Formula & System & Method & Remark & Result \\
\hline
surface-fluorinated α-Al$_{2}$O$_{3}$(0001), 15.3 F nm⁻² & ligand transfer F* + Si(CH3)3(OCH3) → OCH3* + SiF(CH3)3, which hands OCH3 to a top Al atom (originally bonded to 3 O and 3 F), 1.37 nm² supercell & r2SCAN+rVV10 & not checked against measurements & E$_{ads}$ before reaction (negative = bound) -0.42 eV; reaction energy ΔE = E(separated products) − E(separated reactants), lowest-energy surface structure found -0.38 eV \\
a-InGaZnO$_{4}$ obtained at a quenching rate of 3 K ps⁻¹ & O atom (neighbours Ga at 1.80 Å (which has 4 O), Zn at 1.94 Å (4 O), Zn at 1.99 Å (5 O); 3.3 Å from the defect) at an O vacancy (charge 0; the missing O was bonded to 2 In, 1 Ga and 1 Zn; nearest metals Ga at 1.5 Å, Zn at 1.8 Å, In at 2.0 Å, In at 2.5 Å and Zn at 3.3 Å) & r2SCAN with a full core hole & such values missed their lab check; a learned potential made the glass & shift in the O K-edge absorption threshold with respect to the same atom without the defect -0.11 eV; ΔE$_{centroid}$ (O K-edge XAS, relative to the same atom without the defect) 0.23 eV \\
the reaction Si3H8* → SiH3SiHSiH3* + H* on Si-terminated TaSi2(10-12) precovered with 7.9 CH3O per nm² & 1.53 nm² cell & harmonic transition-state theory on r2SCAN+rVV10//rev-vdW-DF2 & the same calculation in rev-vdW-DF2 missed its lab check on clean surfaces' barriers; the surface itself rearranges; the layer rearranges into a lower form than its reference; an adsorbed state may be short-lived; it may split as it lands; the layer has a lower arrangement that the search missed; counts from the reactant's rearranged layer; the top may be too high, as its layer is in a higher form than the reactant's; the search may have missed a lower arrangement of the layer; may include a further rebuilding of the surface; getting through the layer probably has a higher barrier; only an estimate, as no saddle converged; further bonds break past the saddle & log10 of the forward rate constant in s⁻¹ at 200 °C -4.1; log10 of the forward rate constant in s⁻¹ at 300 °C -1.7; log10 of the forward rate constant in s⁻¹ at 400 °C 0.1 \\
Si-O bond breaking by HF$_{2}$⁻(aq) in SiO$_{2}$ modeled as a SiF$_{3}$-OSi(OH)$_{3}$ cluster & associative pathway, 2 additional explicit waters, etchant concentration 1 mol/L & ωB97M-V/SMD//B3LYP-D4 & this method missed its lab check; the change with temperature is unreliable & ΔG‡(80 °C, largest rise from reactants or any earlier minimum) 26.5 kJ/mol; log10 of the Eyring rate constant per bond (s⁻¹) at 80 °C and 1 M etchant 8.9 \\